Computed values

Sr2Cu2I in P-6m2
functional: phonons alone in PBEsol, at 300 K
electron mean free path at 300 K: 11.1 nm

AlBiH2K2 in Imm2
functional: r2SCAN
density: 3.44 g/cc
energy above the convex hull of competing phases: -23 meV/atom
cohesive energy per atom: 2.44 eV per atom